DFT results

At the r2SCAN+rVV10 level, a vacuum-separated Hf<sub>0.5</sub>Zr<sub>0.5</sub>O<sub>2</sub> (011) slab containing 8 cation layers and constructed from the monoclinic structure (space group P21/c) (alternating Hf and Zr planes, 3 O per surface per 38 Å² cell replaced by 2 F each) (remark: not checked against measurements; the k-mesh can miss a band edge) shows an average ionization potential of the two surfaces of 9.84 eV and a χ (mean of both faces) of 5.19 eV.
At the DD-r2SCAN level, Ca on Al's site next to Y on Al's site in α-Al2O3 (R-3c) (in its lowest form at each charge) (remark: not checked against measurements) shows a lowest principal elastic dipole moment at charge -1 and E<sub>F</sub> = E<sub>v</sub> (positive sign: defect expands the lattice) of 22.3 eV, a median eigenvalue of P<sub>ij</sub> for q = -1 and E<sub>F</sub> = E<sub>v</sub> (positive = lattice expansion) of 52.2 eV and a largest elastic dipole eigenvalue at charge -1, Fermi energy at the valence-band maximum (positive if the lattice expands) of 55.1 eV.
At the rev-vdW-DF2 level, an ordered monolayer of the carboxylic acid C9H18O2 (R-COOH → RCOO* + H*, R = octyl, H* on a surface anion) on bare (010) facet of the β polymorph of Ga<sub>2</sub>O<sub>3</sub> (remark: not checked against measurements; the uncoated surface has a lower, rebuilt form; a small difference, which magnifies errors) shows a reaction energy ΔE<sub>r</sub> per molecule inserted into the monolayer (from 1.46 to 2.91 molecules/nm², negative if downhill) of -2.3 eV and a reaction energy ΔE<sub>r</sub> per molecule inserted into the monolayer (from 2.91 to 4.37 molecules/nm², negative if downhill) of -2.6 eV.
At the DD-RSH-CAM level, the Mn interstitial in tetragonal hafnium dioxide (remark: this charge state isn't settled) shows a shortest Mn–O separation, defect charge +7 of 1.80 Å, a shortest Mn–O separation, defect charge +6 of 1.80 Å, a shortest Mn–O separation, defect charge +3 of 1.87 Å, a shortest Mn–O separation, defect charge +2 of 2.08 Å, a shortest Mn–O separation, defect charge +1 of 2.15 Å and a shortest Mn–O separation, defect charge 0 of 2.15 Å.